Computed values

r2SCAN run on a-InGaO (In:Ga = 1:5), Ga atom (bonded to 4 O; 3.64 Å from the defect) at an O vacancy (charge 0; the missing O was bonded to 3 Ga; nearest metals Ga at 1.5 Å, Ga at 1.8 Å, Ga at 2.1 Å, Ga at 3.2 Å and Ga at 3.5 Å) (remark: not checked against measurements; a learned potential made the glass; with the core hole its sign may differ) finished: Ga 1s BE shift (initial state only) vs. mean Ga BE of the defect-free film = -0.16 eV, initial-state chemical shift of the Ga 1s XPS binding energy from the same atom's defect-free value = -0.09 eV
r2SCAN run on a-GaZnO (Ga:Zn = 2:1), Ga atom (bonded to 4 O; 3.49 Å from the defect) at an O vacancy holding one H (charge -1; as H on metal; the missing O was bonded to 2 Ga and 1 Zn; nearest metals Ga at 1.3 Å, Ga at 2.0 Å, Zn at 2.1 Å, Ga at 3.1 Å and Ga at 3.3 Å) (remark: not checked against measurements; a learned potential made the glass; metals trap two of the electrons, and in HSE06 such forms are almost never as stable as charge +1; without the cell's charged background, about 0.2 eV higher per unit of positive charge; with the core hole its sign may differ) finished: Ga 1s BE shift (initial state only) vs. mean Ga BE of the defect-free film = 0.23 eV, initial-state chemical shift of the Ga 1s XPS binding energy from the same atom's defect-free value = 0.16 eV
r2SCAN run on InGaZnO4 in a low-density amorphous state at 5.53 g/cm³, Ga atom (bonded to 4 O; 2.93 Å from the defect) at interstitial H (charge -1; as a hydroxyl; nearest metals Zn at 2.6 Å, In at 2.8 Å, Ga at 2.9 Å, Ga at 2.9 Å and In at 3.1 Å) (remark: not checked against measurements; a learned potential made the glass; it may ionize in a larger cell; metals trap two of the electrons, and in HSE06 such forms are almost never as stable as charge +1; without the cell's charged background, about 0.2 eV higher per unit of positive charge; with the core hole its sign may differ) finished: Ga 1s BE shift (initial state only) vs. mean Ga BE of the defect-free film = -0.04 eV, initial-state chemical shift of the Ga 1s XPS binding energy from the same atom's defect-free value = -0.01 eV
r2SCAN run on a-InGaO (In:Ga = 3:1), Ga atom (bonded to 4 O; 3.69 Å from the defect) at interstitial H (charge -1; as a hydroxyl; nearest metals Ga at 2.4 Å, Ga at 2.5 Å, In at 2.7 Å, Ga at 2.8 Å and In at 3.0 Å) (remark: not checked against measurements; a learned potential made the glass; it may ionize in a larger cell; metals trap two of the electrons, and in HSE06 such forms are almost never as stable as charge +1; includes a lasting rearrangement of the glass; without the cell's charged background, about 0.2 eV higher per unit of positive charge; with the core hole its sign may differ) finished: Ga 1s BE shift (initial state only) vs. mean Ga BE of the defect-free film = 0.21 eV, initial-state chemical shift of the Ga 1s XPS binding energy from the same atom's defect-free value = -0.17 eV
r2SCAN run on amorphous In-Ga-Zn oxide (In:Ga:Zn = 1:2:1), Ga atom (bonded to 4 O; 2.84 Å from the defect) at an O vacancy (charge +2; the missing O was bonded to 1 In, 2 Ga and 1 Zn; nearest metals Ga at 2.4 Å, Zn at 2.5 Å, In at 2.5 Å, Ga at 2.8 Å and Ga at 3.6 Å) (remark: not checked against measurements; a learned potential made the glass; without the cell's charged background, about 0.2 eV higher per unit of positive charge; with the core hole its sign may differ) finished: Ga 1s BE shift (initial state only) vs. mean Ga BE of the defect-free film = -0.06 eV, initial-state chemical shift of the Ga 1s XPS binding energy from the same atom's defect-free value = 0.03 eV
r2SCAN run on In-Ga-Zn oxide (amorphous, 2:2:1 metal atomic ratio), Ga atom (bonded to 4 O; 3.16 Å from the defect) at interstitial H (charge -1; as a hydroxyl; nearest metals Ga at 2.5 Å, In at 2.7 Å, Ga at 3.2 Å, In at 3.2 Å and Ga at 3.5 Å) (remark: not checked against measurements; a learned potential made the glass; it may ionize in a larger cell; metals trap two of the electrons, and in HSE06 such forms are almost never as stable as charge +1; includes a lasting rearrangement of the glass; without the cell's charged background, about 0.2 eV higher per unit of positive charge; with the core hole its sign may differ) finished: Ga 1s BE shift (initial state only) vs. mean Ga BE of the defect-free film = -0.28 eV, initial-state chemical shift of the Ga 1s XPS binding energy from the same atom's defect-free value = -0.39 eV
r2SCAN run on amorphous In-Ga-Zn oxide (In:Ga:Zn = 3:1:2), Ga atom (bonded to 4 O; 3.04 Å from the defect) at an O vacancy holding two H (charge +2; as one H on metal and a hydroxyl; the missing O was bonded to 2 In and 1 Ga; nearest metals Ga at 1.8 Å, In at 2.2 Å, In at 2.4 Å, Ga at 3.4 Å and Zn at 3.5 Å) (remark: not checked against measurements; a learned potential made the glass; without the cell's charged background, about 0.2 eV higher per unit of positive charge; with the core hole its sign may differ) finished: Ga 1s BE shift (initial state only) vs. mean Ga BE of the defect-free film = 0.05 eV, initial-state chemical shift of the Ga 1s XPS binding energy from the same atom's defect-free value = 0.12 eV
r2SCAN run on a-Ga2O3, Ga atom (bonded to 5 O; 3.18 Å from the defect) at interstitial H (charge -1; as H on metal; nearest metals Ga at 1.5 Å, Ga at 1.9 Å, Ga at 2.9 Å, Ga at 3.2 Å and Ga at 3.3 Å) (remark: not checked against measurements; a learned potential made the glass; usually not the lowest form at this charge; without the cell's charged background, about 0.2 eV higher per unit of positive charge; with the core hole its sign may differ) finished: Ga 1s BE shift (initial state only) vs. mean Ga BE of the defect-free film = 0.15 eV, initial-state chemical shift of the Ga 1s XPS binding energy from the same atom's defect-free value = -0.11 eV